{"formula": "trigonal SrLaCu2Sb2 (strontium lanthanum copper antimonide)", "sg": "#164", "case": "substitutional K impurity at the La site (K_La), 1 of 4 replaced", "xc": "r²SCAN+SOC", "density of states within about 0.4 eV of the Fermi level [states/eV per atom]": 0.325}